{"formula": "RuSn2", "sg": "I4/mcm, tetragonal", "case": "iron on the ruthenium site (Fe_Ru), Fe doping level: 12.5%", "xc": "PBEsol", "a [Å]": 6.409, "lattice parameter c [Å]": 5.604, "average of the 10 shortest interatomic distances from the doping site [Å]": 2.775, "atomic volume change ΔΩ/Ω_0 [%]": -0.239}
{"formula": "SrHOI", "sg": "Pnma", "case": "(010) surface, 8.4 Å film", "xc": "HSE06", "distance between the top and bottom atomic planes of the slab [Å]": 8.399, "closest atom–atom distance [Å]": 0.955}
{"formula": "ScMoB2", "sg": "Amm2", "xc": "PBEsol", "ΔE_f [eV per atom]": -0.6}
{"formula": "LaCu2F6", "sg": "C2/m, monoclinic", "case": "(010) surface plane, slab thickness = 6.1 Å", "xc": "HSE06", "highest spin moment of any atom [μB]": 0.838}
{"formula": "perovskite CsCaH3", "sg": "Pm-3m", "xc": "PET-OMat-S+D3(BJ) (machine-learned potential)", "bulk modulus K [GPa]": 25}
{"formula": "CsBaIrH6", "sg": "F-43m, cubic", "case": "neutral cesium vacancy (V_Cs), cell size N_atoms = 72", "xc": "PBEsol", "total spin magnetic moment of the cell [μB]": 1, "highest spin moment of any atom [μB]": 0.073}
{"formula": "Ni2GeS4", "sg": "Fd-3m, cubic", "xc": "PBEsol", "ΔE_f [eV per atom]": -0.3}
{"formula": "Hf3GaN", "sg": "Cmcm, orthorhombic", "case": "neutral nitrogen self-interstitial (N_i), cell size N_atoms = 30", "xc": "HSE06", "electronic DOS in a window of about ±0.4 eV centered on the Fermi energy [states/eV per atom]": 0.347}
{"formula": "MnFeIr6", "sg": "P4/mmm, tetragonal", "xc": "PBEsol+DMFT", "largest long-lived d-shell local moment in the paramagnetic state [μB]": 1.090, "largest unscreened (instantaneous) d-shell local moment [μB]": 2.349, "quasi-particle mass in units of the bare band mass": 1.664}
{"formula": "NbVMo6", "sg": "P4/mmm, tetragonal", "case": "titanium on the niobium site (Ti_Nb), 1 out of 4", "xc": "r2SCAN+SOC", "electronic DOS in a window of about ±0.4 eV centered on the Fermi energy [states/eV per atom]": 0.540}
{"formula": "Pt2AgAuGa4", "sg": "Pm, monoclinic", "xc": "WC", "electronic DOS in a window of about ±0.4 eV centered on the Fermi energy [states/eV per atom]": 0.274}
{"formula": "VMo3N4", "sg": "P-6m2, hexagonal", "case": "neutral interstitial hydrogen (H_i), vs. pure elements, 32 atoms/cell", "xc": "PET-OMat-S (machine-learned potential)", "formation enthalpy [eV]": 1.2}